Relaxed structures from a DFT study of Li on Al's site next to a vacancy of N in AlN (P63mc)

They can include metastable forms, forms that only their symmetry keeps from distorting, and reference structures, such as a clean host or a free molecule. Many lattices were held, and may come from another functional. Learned potentials proposed many of the starting structures, and made any amorphous part.

A supercell with the defect (79 Al, 1 Li and 79 N atoms, charge -1), relaxed in r2SCAN:
159
Lattice="-12.4285 0 0 6.2142 -5.3817 9.9579 -1.5536 13.4542 0" pbc="T T T"
Al -12.425 1.798 0
Al -6.218 1.8 0.002
Al -7.773 4.481 0.002
Al -4.656 4.497 0.002
Al -1.552 4.482 0.001
Al -12.419 7.173 0
Al -6.224 7.202 0.001
Al -10.878 9.87 0.005
Al -9.319 12.556 0
Al -3.137 12.554 0.001
Li -4.782 9.938 0.058
N -10.88 -0.901 1.899
N -7.773 -0.895 1.904
N -4.667 -0.889 1.909
N -1.55 -0.888 1.907
N -9.324 1.792 1.901
N -6.218 1.8 1.905
N -3.107 1.798 1.9
N 0.004 1.799 1.902
N -10.872 4.485 1.897
N -7.772 4.479 1.904
N -4.658 4.491 1.901
N -1.551 4.487 1.899
N -9.323 7.175 1.901
N -6.219 7.166 1.908
N -3.101 7.188 1.879
N 0.004 7.174 1.897
N -10.883 9.867 1.903
N -7.778 9.868 1.908
N -1.563 9.856 1.881
N -4.656 9.863 2.045
Al -10.878 0.894 2.489
Al -7.768 0.897 2.49
Al -4.66 0.895 2.488
Al -1.553 0.897 2.488
Al -9.324 3.586 2.492
Al -6.214 3.593 2.49
Al -3.106 3.59 2.488
Al 0.004 3.591 2.492
Al -10.872 6.277 2.491
Al -7.766 6.279 2.489
Al -4.662 6.292 2.482
Al -1.554 6.284 2.484
Al -9.32 8.972 2.488
Al -6.198 8.98 2.478
Al -3.132 8.983 2.499
Al -0.006 8.968 2.487
Al -4.661 11.641 2.479
Al -10.878 11.66 2.49
Al -7.763 11.658 2.486
Al -1.567 11.656 2.482
N -9.323 -1.793 4.392
N -6.216 -1.792 4.393
N -3.107 -1.771 4.405
N 0.001 -1.798 4.387
N -7.768 0.9 4.394
N -4.66 0.905 4.392
N -1.55 0.904 4.388
N 1.556 0.896 4.39
N -9.323 3.586 4.394
N -6.214 3.592 4.393
N -3.105 3.59 4.387
N 0.006 3.592 4.39
N -7.772 6.272 4.391
N -4.656 6.282 4.387
N -1.554 6.278 4.379
N 1.552 6.274 4.39
N -9.329 8.969 4.389
N -6.235 8.958 4.405
N -3.086 8.957 4.411
N 0 8.97 4.385
Al -4.663 9.867 4.931
Al -7.767 -0.899 4.979
Al -4.659 -0.893 4.977
Al -1.555 -0.893 4.978
Al 1.551 -0.899 4.98
Al -9.323 1.794 4.98
Al -6.211 1.796 4.978
Al -3.103 1.797 4.981
Al 0.001 1.798 4.982
Al -7.771 4.484 4.979
Al -4.656 4.489 4.978
Al -1.549 4.487 4.981
Al 1.555 4.485 5.001
Al -9.324 7.175 4.982
Al -6.217 7.175 4.978
Al -3.101 7.174 4.988
Al -0.002 7.174 4.981
Al -7.772 9.863 4.979
Al -1.551 9.863 4.988
Al 1.551 9.863 4.982
N -6.218 -3.586 6.881
N -3.108 -3.59 6.861
N 0.004 -3.585 6.886
N 3.106 -3.59 6.882
N -7.769 -0.897 6.88
N -4.663 -0.894 6.881
N -1.549 -0.895 6.88
N 1.556 -0.895 6.881
N -6.211 1.793 6.878
N -3.102 1.797 6.881
N 0.005 1.79 6.868
N 3.112 1.792 6.888
N -7.766 4.479 6.888
N -4.659 4.484 6.877
N -1.552 4.49 6.868
N 1.568 4.477 6.906
N -9.317 7.176 6.868
N -6.216 7.167 6.882
N -3.108 7.171 6.886
N -0.005 7.174 6.868
Al -6.213 -1.796 7.468
Al -3.105 -1.799 7.456
Al 0.001 -1.792 7.473
Al 3.106 -1.797 7.471
Al -7.76 0.893 7.469
Al -4.653 0.898 7.469
Al -1.545 0.901 7.477
Al 1.547 0.902 7.47
Al -6.206 3.585 7.469
Al -3.096 3.593 7.477
Al -0.002 3.586 7.518
Al 3.115 3.583 7.485
Al -7.777 6.282 7.469
Al -4.66 6.277 7.473
Al -1.548 6.275 7.478
Al 1.553 6.284 7.518
Al -6.213 8.969 7.456
Al -3.11 8.971 7.461
Al 0 8.961 7.481
Al 3.106 8.963 7.477
N -0.102 3.526 9.342
N 1.555 6.4 9.342
N -4.664 -4.492 9.364
N -1.557 -4.481 9.367
N 1.539 -4.465 9.376
N 4.676 -4.465 9.374
N -6.209 -1.788 9.369
N -3.109 -1.803 9.363
N 0.002 -1.783 9.373
N 3.108 -1.789 9.37
N -4.656 0.898 9.368
N -1.561 0.875 9.374
N 1.566 0.917 9.367
N 4.671 0.895 9.366
N -6.215 3.583 9.366
N -3.131 3.593 9.373
N -7.783 6.259 9.368
N -4.668 6.281 9.372
N -1.56 6.283 9.374
Al 3.124 1.822 9.939
Al 4.642 4.457 9.941
Al -3.111 -3.594 9.955
Al 3.106 -3.593 9.956
Al -4.655 -0.896 9.954
Al -3.098 1.8 9.956
Al -1.537 4.473 9.956
Al -6.226 7.167 9.956
Al 0.019 7.169 9.957
